At the HSE06 level, Cs1 Mg1 Se3 Sm1 in Cmcm (remark: 4f levels left out) shows a calculated least direct gap of 3.30 eV and a calculated band gap with spin-orbit coupling of 3.10 eV.